r²SCAN predicts that a missing As atom next to H at an interstitial site (V_As–H_i) in zinc-blende AlAs (charge -2, Cs symmetry, atom: the defect's H, with 2 Al as neighbours) has a bond angle Al-H-Al of 179 degrees.